DFT results

When the S_O-Li_Ga associate in β-Ga2O3 in C2/m (charge +1, spin 1/2, on the Ga site with 4 O at a mean 1.84 Å and the O site with 3 Ga at a mean 1.91 Å, about C1 symmetry, nucleus: S with 1 O at 1.59 Å, 1 Ga at 2.38 Å and 1 Li at 2.47 Å, part of the defect and with the most spin) is calculated with PBEsol on HSE06 geometries (remark: this charge is never the stable one), the quadrupole coupling eQVzz/h of ³³S is 41.9 MHz and the net spin on the atom (in its Voronoi cell) is 0.575 electrons.